Calculated properties

Si-Ce co-doped m-HfO2 (P21/c), 6.25 cat% Si and 6.25 cat% Ce, fully relaxed, single Hf28Si2Ce2O64 SQS / r2SCAN meta-GGA (remark: not checked against measurements) / mean electronic dielectric constant 4.57
Hf0.5Zr0.5O2 in the tetragonal P42/nmc phase with 9.38% yttrium and 9.38% phosphorus substitution on the cation sublattice, fully relaxed, single Hf13Zr13Y3P3O64 SQS / HSE06 hybrid DFT (remark: not checked against measurements; the tetragonal cell is distorted, and is tetragonal only on average) / mean electronic dielectric constant 4.30
Sr-Mo co-doped m-ZrO2 (P21/c), 6.25 cat% Sr and 6.25 cat% Mo, fully relaxed, single Zr28Sr2Mo2O64 SQS / r2SCAN meta-GGA (remark: not checked against measurements) / mean electronic dielectric constant 4.91
monoclinic P21/c ZrO2 with 12.5% cation-site Sc doping and 3.12% of O sites vacant for charge compensation, fully relaxed, single Zr28Sc4O62 SQS / r2SCAN meta-GGA (remark: not checked against measurements) / mean electronic dielectric constant 4.73
tetragonal (P42/nmc) Hf0.5Zr0.5O2:Ni with Ni at a cation-site fraction of 6.25% and compensating V_O at an O-site fraction of 3.12%, fully relaxed, single Hf15Zr15Ni2O62 SQS / r2SCAN meta-GGA (remark: not checked against measurements; the tetragonal cell is distorted, and is tetragonal only on average) / mean electronic dielectric constant 4.86
t-HfO2 (space group P42/nmc) co-doped with 3.12% Gd and 3.12% Sc on cation sites plus 1.56% compensating V_O per O site, fully relaxed, single Hf30GdScO63 SQS / HSE06 hybrid DFT (remark: not checked against measurements; the tetragonal cell is distorted, and is tetragonal only on average) / mean electronic dielectric constant 4.36
tetragonal (P42/nmc) ZrO2 with Y on 6.25% of the cation sites and compensating vacancies on 1.56% of the O sites, with the dopants filling adjacent cation planes in turn, normal to the polar phase's c axis, stress-free, Zr30Y2O63 cell / DFT (PBEsol) / mean electronic dielectric constant 5.50
Ge-alloyed polar Pca2₁ ZrO2 with Ge on 3.12% of cation sites, fully relaxed, single Zr31GeO64 SQS / HSE06 hybrid DFT (remark: not checked against measurements) / mean electronic dielectric constant 4.66
tetragonal (P42/nmc) HfO2 with Gd on 12.5% of the cation sites, Ti on 6.25% of the cation sites and compensating vacancies on 3.12% of the O sites, stress-free, one quasi-random Hf26Gd4Ti2O62 cell / r²SCAN+rVV10 (remark: not checked against measurements; the tetragonal cell is distorted, and is tetragonal only on average; nearer to cubic than to tetragonal) / mean electronic dielectric constant 4.75
Y–Ce co-doped polar o-phase ZrO2 (Pca2_1) with Y on 12.5% and Ce on 6.25% of cation sites, compensated by vacancies on 3.12% of O sites, fully relaxed, single Zr26Y4Ce2O62 SQS / DFT (PBEsol) (remark: not checked against measurements; the polar phase is strongly distorted) / mean electronic dielectric constant 5.48
La–Sc co-doped polar o-phase HfO2 (Pca2_1) with La on 6.25% and Sc on 6.25% of cation sites, compensated by vacancies on 3.12% of O sites, fully relaxed, single Hf28La2Sc2O62 SQS / r2SCAN meta-GGA (remark: not checked against measurements) / mean electronic dielectric constant 4.67
Ta,N-codoped t-ZrO2 (P42/nmc) with 3.12% Ta on the cation sublattice and 1.56% N on the anion sublattice, fully relaxed, single Zr31TaO63N SQS / DFT (PBEsol) (remark: not checked against measurements) / mean electronic dielectric constant 5.66
monoclinic P21/c HfO2 with 3.12% cation-site Mn doping and 1.56% of O sites vacant for charge compensation, fully relaxed, single Hf31MnO63 SQS / r2SCAN meta-GGA (remark: not checked against measurements) / mean electronic dielectric constant 4.53
tetragonal (P42/nmc) ZrO2 with Ge on 6.25% of the cation sites, the dopants occupying adjacent cation planes in turn, normal to the c axis of the polar phase, variable-cell relaxation to zero stress, Zr30Ge2O64 supercell / r2SCAN meta-GGA (remark: not checked against measurements) / mean electronic dielectric constant 5.02
La,F-codoped t-ZrO2 (P42/nmc) with 6.25% La on the cation sublattice and 3.12% F on the anion sublattice, fully relaxed, single Zr30La2O62F2 SQS / r²SCAN+rVV10 (remark: not checked against measurements) / mean electronic dielectric constant 5.00
monoclinic (P21/c) ZrO2 with Zn on 3.12% of the cation sites and Mo on 3.12% of the cation sites, stress-free, one quasi-random Zr30ZnMoO64 cell / HSE06 hybrid DFT (remark: not checked against measurements) / mean electronic dielectric constant 4.58
V,N-codoped t-HfO2 (P42/nmc) with 6.25% V on the cation sublattice and 3.12% N on the anion sublattice, fully relaxed, single Hf30V2O62N2 SQS / DFT (PBEsol) (remark: not checked against measurements; the tetragonal cell is distorted, and is tetragonal only on average) / mean electronic dielectric constant 5.41
monoclinic (P21/c) Hf0.5Zr0.5O2 with Ti on 12.5% of the cation sites, stress-free, one quasi-random Hf14Zr14Ti4O64 cell / r2SCAN meta-GGA (remark: not checked against measurements) / mean electronic dielectric constant 4.94
Sn-alloyed polar Pca2₁ ZrO2 with Sn on 12.5% of cation sites, fully relaxed, single Zr28Sn4O64 SQS / DFT-LDA (remark: not checked against measurements) / mean electronic dielectric constant 5.45
ZrO2 in the tetragonal P42/nmc phase with 3.12% magnesium and 3.12% molybdenum substitution on the cation sublattice, fully relaxed, single Zr30MgMoO64 SQS / DFT (PBEsol) (remark: not checked against measurements) / mean electronic dielectric constant 5.59
polar orthorhombic (Pca21) Hf0.5Zr0.5O2 with Eu on 6.25% of the cation sites and compensating vacancies on 1.56% of the O sites, fully relaxed, single Hf15Zr15Eu2O63 SQS / r²SCAN+rVV10 (remark: not checked against measurements) / mean electronic dielectric constant 4.84
tetragonal (P42/nmc) ZrO2:Ga with Ga at a cation-site fraction of 6.25% and compensating V_O at an O-site fraction of 1.56%, epitaxially strained to the (001) plane of the polar phase at +1% biaxial strain, in its own lowest-energy orientation, single Zr30Ga2O63 SQS / r2SCAN meta-GGA (remark: not checked against measurements; the tetragonal cell is distorted, and is tetragonal only on average) / mean electronic dielectric constant 4.74
monoclinic (P21/c) Hf0.5Zr0.5O2 with La on 12.5% of the cation sites, Si on 6.25% of the cation sites and compensating vacancies on 3.12% of the O sites, stress-free, one quasi-random Hf13Zr13La4Si2O62 cell / r²SCAN+rVV10 (remark: not checked against measurements) / mean electronic dielectric constant 4.53
tetragonal (P42/nmc) HfO2 with Ca on 3.12% of the cation sites and compensating vacancies on 1.56% of the O sites, stress-free, one quasi-random Hf31CaO63 cell / DFT (PBEsol) (remark: not checked against measurements) / mean electronic dielectric constant 5.11
HfO2 in the tetragonal P42/nmc phase with 12.5% gallium and 12.5% niobium substitution on the cation sublattice, fully relaxed, single Hf24Ga4Nb4O64 SQS / HSE06 hybrid DFT (remark: not checked against measurements; the tetragonal cell is distorted, and is tetragonal only on average; the cell is held, and may deform if free) / mean electronic dielectric constant 4.47
tetragonal (P42/nmc) HfO2 with Al on 12.5% of the cation sites and compensating vacancies on 3.12% of the O sites, with the dopants clustered on neighbouring sites, stress-free, Hf28Al4O62 cell / r2SCAN meta-GGA (remark: not checked against measurements; the tetragonal cell is distorted, and is tetragonal only on average) / mean electronic dielectric constant 4.44
tetragonal (P42/nmc) ZrO2:La with La at a cation-site fraction of 6.25% and compensating V_O at an O-site fraction of 1.56%, epitaxially strained to the (111) plane of the polar phase at -1% biaxial strain, in its own lowest-energy orientation, single Zr30La2O63 SQS / DFT (PBEsol) (remark: not checked against measurements) / mean electronic dielectric constant 5.51
tetragonal (P42/nmc) Hf0.5Zr0.5O2:Er with Er at a cation-site fraction of 18.8% and compensating V_O at an O-site fraction of 4.69%, fully relaxed, single Hf13Zr13Er6O61 SQS / HSE06 hybrid DFT (remark: not checked against measurements; the tetragonal cell is distorted, and is tetragonal only on average; nearer to cubic than to tetragonal) / mean electronic dielectric constant 4.41
polar orthorhombic (Pca21) Hf0.5Zr0.5O2 with Sb on 12.5% of the cation sites and compensating vacancies on 3.12% of the O sites, fully relaxed, single Hf14Zr14Sb4O62 SQS / DFT-LDA (remark: not checked against measurements) / mean electronic dielectric constant 5.59
titanium-doped tetragonal-phase ZrO2 (P42/nmc), doping level 6.25% of cation sites, epitaxially strained to the (001) plane of the polar phase at -1% biaxial strain, in its own lowest-energy orientation, single Zr30Ti2O64 SQS / r²SCAN+rVV10 (remark: not checked against measurements) / mean electronic dielectric constant 5.16
monoclinic P21/c Hf0.5Zr0.5O2 with 12.5% cation-site Tb doping and 3.12% of O sites vacant for charge compensation, fully relaxed, single Hf14Zr14Tb4O62 SQS / HSE06 hybrid DFT (remark: not checked against measurements) / mean electronic dielectric constant 4.28
tetragonal (P42/nmc) Hf0.25Zr0.75O2:Y with Y at a cation-site fraction of 12.5% and compensating V_O at an O-site fraction of 3.12%, fully relaxed, single Zr21Hf7Y4O62 SQS / HSE06 hybrid DFT (remark: not checked against measurements; the tetragonal cell is distorted, and is tetragonal only on average) / mean electronic dielectric constant 4.52